Computed values

YCo2Ge2 [P4/nmm], (100) surface, 4.0 Å film
functional: PBEsol
remark: doubtful
DOS near EF (about ±0.2 eV): 0.960 states/eV per atom

InZnAsSe(11-20) [R3m], film 16.7 angstroms in thickness
functional: rVV10
ionization energy: 5.19 eV

Ca2Ru4B2SnSi3 [I4mm]
functional: PET-OMat-S (machine-learned potential)
transverse elastic wave velocity in the polycrystal: 3.617 km/s
θD^el: 474.1 K

Hg₂MgTe₃ [Imm2]
functional: HLE16
effective mass of electrons: 0.09 m_0

Ga₆Cu₃La₂ [P-62m]
functional: r²SCAN+SOC
remark: doubtful: it includes the strain energy of another functional's geometry
E_f: -0.46 eV atom⁻¹

Mn2As, (110) film, about 8 Å thick
functional: optPBE-vdW
remark: doubtful
net magnetic moment μ: 0.29 μB per atom

Zn₃S₂Te [Imm2]
functional: HSE06
theoretical max. energy gap near EF: 2.169 eV
theoretical gap between the highest occupied and lowest unoccupied levels: 2.169 eV

ordered In₀.₅Ga₀.₅Se₀.₇₅S₀.₂₅ [Fmm2]
functional: r²SCAN
mean S–neighbor distance (2 nearest neighbors): 2.297 angstrom

InSeF [C2/m], sheet, 2 layers
functional: rev-vdW-DF2
theoretical smallest valence-to-conduction band gap at the same k-point: 1.420 eV

GaInScN₃ [P-3m1], point defect Si_N (next to 3 Ga and 3 In), 1 in every 24 substituted
functional: DD-r²SCANH
theoretical gap between the highest occupied and lowest unoccupied levels: 0.000 eV
highest spin moment of any atom: 0.181 Bohr magnetons

ordered Hf₀.₅Zr₀.₅Ga(100) [I-4m2], film 9.6 angstroms in thickness
functional: r²SCAN+rVV10
DOS near EF (about ±0.2 eV): 0.746 states/eV per atom

IrInO4 [P21/c], (001) surface, 7.8 Å film
functional: r²SCAN
DOS near EF (about ±0.2 eV): 0.377 states/eV per atom

V₃Ti₅O₁₆ [P1]
functional: PBEsol
cell volume per atom: 10.4 Å^3/atom

TiGeO₄ [Pmc2₁], neutral point defect V_Ti, 24-atom host supercell
functional: MVS
net spin magnetic moment per cell: 2.004 Bohr magnetons
highest spin moment of any atom: 0.666 Bohr magnetons

Ba2SrCl6 [Immm]
functional: HISS
theoretical VBM–CBM gap: 7.34 eV

ordered Ta₀.₂₅Nb₀.₇₅As₀.₅P₀.₅ [C2], neutral point defect V_As (site 2 of 2), vs. pure elements, 32 atoms/cell
functional: r²SCAN+SOC
remark: doubtful: it includes the strain energy of another functional's geometry
defect formation enthalpy ΔHf: 4.11 eV

AlCoIr₂ [P3m1]
functional: r²SCAN
remark: doubtful
G_Hill: 138.8 GPa
VRH Young's modulus: 350.4 GPa
elastic constant C11: 476.5 GPa
elastic constant C12: 143.4 GPa
elastic constant C13: 127.4 GPa
elastic constant C33: 462.7 GPa

ordered PtGe₀.₅Si₀.₅(100) [Pmma], film 7.3 angstroms in thickness
functional: r²SCAN+rVV10
remark: doubtful: it includes the strain energy of another functional's geometry
surface energy: 0.97 J/m^2

PdPtTe₂Se₂ [Pc], point defect Br_Te (next to 1 Pd, 2 Pt and 1 Se), 1 in every 8 substituted
functional: SCAN+rVV10
remark: doubtful: it includes the strain energy of another functional's geometry
ΔE_sub: 0.36 eV

high-pressure uranium trioxide(100), film 7.8 angstroms in thickness
functional: r²SCAN
EA: 5.73 eV

Hf₃SiC [Cmcm], neutral point defect Oᵢ, vs. pure elements, 30 atoms/cell
functional: PBEsol
defect formation enthalpy ΔHf: -3.69 eV

AlGaZr [Pnma], neutral point defect Zrᵢ, vs. pure elements, 24 atoms/cell
functional: HSE06
remark: doubtful: it includes the strain energy of another functional's geometry
defect formation enthalpy ΔHf: 6.64 eV

zirconium diselenide (ZrSe₂) [P6₃mc], sheet, number of layers: 3
functional: LDA
hole effective mass mh* harmonically averaged over directions: 0.168 m_0

Pd₃Cu₂O₈ [Imm2]
functional: PBEsol
DOS near EF (about ±0.4 eV): 0.426 states/eV per atom
maximum zone-centre vibrational frequency of the computational cell: 650.7 cm^-1
ν_VRH: 0.321
aggregate compressional wave velocity VP: 5.195 km/s
transverse elastic wave velocity in the polycrystal: 2.668 km/s
θD^el: 396.7 K